DFT results

Crystal, Symmetry, Case, Method, Remark, Result
aq. reaction producing CH3COOH + Si(OH)(GeH3)(SiH3)2 from CH3C(O)OOH + SiH(GeH3)(SiH3)2, -, "in pure water, 1 M undissociated molecules, continuum solvation only", DLPNO-CCSD(T)/CBS//B3LYP-D4 plus ωB97M-V/SMD solvation, checked against only a few measurements, Δ_rG(25 °C) -404.1 kJ mol⁻¹
Si3H8 adsorbate on a hydroxylated α-Al2O3(0001) surface with a bridging OH coverage of 15.3 per nm², -, "non-dissociative adsorption, θ = 0.73 nm⁻²", HSE06-D3//r²SCAN+rVV10, not checked against measurements, adsorption energy (negative if bound) -0.65 eV
gas-phase reaction Si(SiH3)(NMe2)3 → Si(SiH3)(NMe2)2 + NMe2, -, -, a collision-limit estimate on PBE0-D3(BJ), not checked against measurements, log10 of the upper-bound first-order rate constant (s⁻¹) in the high-pressure limit at 200 °C -19.9; log10 of the upper-bound first-order rate constant (s⁻¹) in the high-pressure limit at 300 °C -12.9; log10 of the upper-bound first-order rate constant (s⁻¹) in the high-pressure limit at 400 °C -8.0
gas-phase reaction SiH2I2 + H2O → SiHI2(OH) + H2, -, -, transition-state theory on CCSD(T)//PBE0-D3(BJ), not checked against measurements; the barrier from the reactants' complex may be much higher, log10 of the rate per molecule in s⁻¹ at a co-reactant partial pressure of 100 Pa and 200 °C -13.4; log10 of the rate per molecule in s⁻¹ at a co-reactant partial pressure of 100 Pa and 300 °C -10.6; log10 of the rate per molecule in s⁻¹ at a co-reactant partial pressure of 100 Pa and 400 °C -8.6
non-polar orthorhombic (Pbcn) HfO2 with Sn on 3.12% of the cation sites and uncompensated vacancies on 3.12% of the O sites, -, "stress-free, one quasi-random Hf31SnO62 cell", r²SCAN+rVV10, -, "Sn effective coordination number 4.0; d_mean(Sn), bond length 2.413 angstrom; Hf effective coordination number 5.7; d_mean(Hf), bond length 2.075 angstrom; O effective coordination number 2.9; d_mean(O), bond length 2.077 angstrom"
orthorhombic HfO2, #29, "Ta substituting for Hf, net magnetization 2 μB (q = -1), 1 μB (q = -2)", DD-r²SCAN, "one charge is never the lowest (negative U); from an extrapolated curve; such barriers missed their lab check, and real ones can be far lower", Marcus barrier for electron capture in charge state -1 0.09 eV
P21/c ZrO2, -, "on a (001) polar-phase template at +1% epitaxial strain, each phase in its own minimum-energy orientation", r²SCAN+rVV10, -, lattice parameter β of the monoclinic cell 99.0 degrees; cell volume normalised by the number of cation sites 35.20 Å^3; mean of the two in-plane normal stresses (positive in tension) 3.4 GPa
gas-phase reaction Ru(CH2CHCH2)2(cod) → Ru(cod) + CH2CHCH2CH2CHCH2, -, "cod: 1,5-cyclooctadiene", ωB97M(2)//PBE0-D3(BJ), not checked against measurements, molar reaction enthalpy at 298 K 324.5 kJ mol⁻¹
"CuI + SiH4 → Cu(SiH3) + HI (silylation, gas phase)", -, -, transition-state theory with Eckart tunneling on CCSD(T)//ωB97X-D3(BJ), "not checked against measurements; its basis overbinds saddles with such heavy atoms, so the barrier is probably too low", "log10 rate constant (cm3 molecule-1 s-1, 100 °C, high-P limit) -24.0; log10 rate constant (cm3 molecule-1 s-1, 200 °C, high-P limit) -20.7; log10 rate constant (cm3 molecule-1 s-1, 300 °C, high-P limit) -18.7; log10 rate constant (cm3 molecule-1 s-1, 400 °C, high-P limit) -17.3"
"dimerized Si(100) (2×1) with a monolayer of H, one on each dimer atom", -, "Cl atom (bonded to Hf; one of 4 alike) of intact adsorbed HfCl4, θ = 0.85 nm⁻²", HSE06 ΔSCF on r²SCAN+rVV10 geometries, "its lab check passed, but had no case like this", "E_B(Cl 2p3/2) (adsorbate-free surface E_vac = 0, calibrated to one experimental line) 204.39 eV"
Sc-doped polar orthorhombic Hf0.5Zr0.5O2 (Pca2₁) with Sc on 6.25% of cation sites and charge-compensating vacancies on 1.56% of O sites, -, "(111) film with ε_xx = ε_yy = +3% in the film plane, one quasirandom Hf15Zr15Sc2O63 supercell, monodomain, index 1 for the long axis, index 3 for the polarization direction relative to fluorite", DFT (r2SCAN), not checked against measurements, elastic stiffness constant C44 68 GPa; elastic stiffness constant C55 10 GPa; elastic stiffness constant C66 72 GPa
(CH3)3CN-covered Si-terminated Mo5Si3(110), -, supercell area of 1.01 nm², RPBE//rev-vdW-DF2, not checked against measurements, "adlayer energy of formation normalized per adsorbate, 1.0 adsorbates per nm², reference gases CH4, NH3 and H2 3.43 eV; adlayer energy of formation normalized per adsorbate, 2.0 adsorbates per nm², reference gases CH4, NH3 and H2 3.47 eV; adlayer energy of formation normalized per adsorbate, 3.0 adsorbates per nm², reference gases CH4, NH3 and H2 3.90 eV; adlayer energy of formation normalized per adsorbate, 4.0 adsorbates per nm², reference gases CH4, NH3 and H2 4.21 eV"
reaction Ru(cymene)(tmm)* → Ru(cyclo[C(CH(CH3)2)CHCHC(CH2)CHCH])(tmm)* + H* on Ru(0001) precovered with 5.0 H per nm², -, "1.59 nm² cell, cymene: p-cymene, tmm: trimethylenemethane", r²SCAN+rVV10//rev-vdW-DF2, the same calculation in rev-vdW-DF2 missed its lab check on clean surfaces' barriers; the search may have missed a lower arrangement of the layer, "activation energy from the adsorbed reactant 0.27 eV; change in transition-state energy from the clean surface, with both energies relative to the gas 0.11 eV"
alpha-quartz SiO2, P3221, "C on Si's site next to P on Si's site, charge +1, atom: C with 3 O at 1.28 to 1.29 Å, part of the defect", PBEsol ΔSCF on r²SCAN geometries, "such values missed their lab check; less sure, as charge may have moved towards the hole", C 1s core-level binding energy shift relative to substitutional C on the Si site in charge state 0 0.76 eV
hydrolysis of the Si–Si bond in the SiGe cluster model Si(GeH3)2(OH)-SiH3 in aqueous solution, -, "neat H₂O, direct path not via an adduct, 3 added explicit H₂O", ωB97M-V/SMD//B3LYP-D4, this method missed its lab check; the change with temperature is unreliable, Gibbs energy of activation at 80 °C taken as the largest increase from the reactants or any preceding minimum 113.4 kJ mol⁻¹; common logarithm of the transition-state theory (TST) rate per bond per second in pure water at 80 °C -3.9; Gibbs energy of activation at 160 °C taken as the largest increase from the reactants or any preceding minimum 126.3 kJ mol⁻¹; common logarithm of the transition-state theory (TST) rate per bond per second in pure water at 160 °C -2.3
amorphous Ga2O3, -, "Ga atom (bonded to 6 O at 1.89 to 2.14 Å), defect-free, quenched sample 4", r²SCAN with semicore states, such values missed their lab check; a learned potential made the glass, gallium-71 quadrupolar coupling C_Q -18.4 MHz
alpha-GeSe, #62, O substituting for Se, hybrid DFT (HSE06), -, "shortest O–Ge bond length, q = 0 1.96 angstrom; O displacement from the ideal lattice site, charge state 0 0.63 angstrom; shortest O–Ge bond length, q = -2 1.81 angstrom; O displacement from the ideal lattice site, charge state -2 0.89 angstrom"
an isolated pair of neutral Tc and Ir atoms, -, lowest electronic state found, scalar-relativistic r²SCAN, -, highest occupied molecular orbital energy at a separation of 1.4 Å -3.78 eV; highest occupied molecular orbital energy at a separation of 1.5 Å -3.85 eV; highest occupied molecular orbital energy at a separation of 1.6 Å -3.94 eV; highest occupied molecular orbital energy at a separation of 1.8 Å -4.13 eV; highest occupied molecular orbital energy at a separation of 2 Å -4.51 eV
two-atom system of uncharged Cd and Tl in free space, -, "lowest-energy electronic solution found, head-on encounter, energy as E_CM", scalar-relativistic LDA, not checked against measurements, r_min at 300 eV 1.020 angstrom; r_min at 1000 eV 0.763 angstrom; r_min at 3000 eV 0.561 angstrom
S substituting for Mo at the coincidence interface of tetragonal MoSi2(110) with bcc Ta(110), -, "1.06 nm² of interface per solute atom, supercell with 3:7 surface cells, rotation angle 24.7°, in-plane strains in Ta of 1.4% and -3.1%", DFT (r2SCAN), "this method missed its lab check; an idealized interface, with no sites tried inside the Ta; the conductor would break within itself first", "free-surface minus interface segregation energy per solute atom (Rice-Wang, negative = embrittling), with the solute on the MoSi2 fracture surface -3.54 eV; change in interfacial work of separation ΔW_sep per area, solute on the MoSi2 side after fracture -0.53 J/m2"
gas-phase dissociative electron attachment e⁻ + AsH2Ph → AsH2⁻ + Ph, -, -, B2GP-PLYP-D3(BJ)//ωB97X-D3(BJ), not checked against measurements, thermochemical threshold E_th(0 K) 2.02 eV
gas-phase reaction Sn(CF3)4 → Sn(CF3)3 + CF3, -, -, a collision-limit estimate on r²SCAN-D4//PBE0-D3(BJ), not checked against measurements, log10 of the upper-bound first-order rate constant (s⁻¹) in the high-pressure limit at 200 °C -5.0; log10 of the upper-bound first-order rate constant (s⁻¹) in the high-pressure limit at 300 °C -0.6; log10 of the upper-bound first-order rate constant (s⁻¹) in the high-pressure limit at 400 °C 2.5
non-resonant production of the fragment ion pair Rh⁻ + PH3⁺ by electron impact on gaseous Rh(PH3), -, -, r²SCAN-D4//ωB97X-D3(BJ), not checked against measurements; an atom's spin-orbit lowering may be too small, thermochemical threshold E_th(0 K) 10.56 eV
V_O near the amorphous-Al2O3/ZnO(11-20) interface, -, "1.7 Å into the amorphous Al2O3 from interface 1, total charge +1, reaction: H in the O vacancy → the vacancy + H on a nearby anion", DFT (r2SCAN), one path at one site in one model; only H's modes are counted; not checked against measurements, "zero-point vibrational energy (ZPVE) correction to the forward barrier height, with H -0.059 eV; change in forward barrier height due to zero-point energy, deuterated -0.042 eV; zero-point energy correction to the reverse barrier for hydrogen -0.152 eV; change in reverse barrier height due to zero-point energy, D case -0.107 eV; ZPE(final state) − ZPE(initial state), H isotope 0.092 eV; zero-point energy contribution to ΔE of reaction, with deuterium 0.065 eV"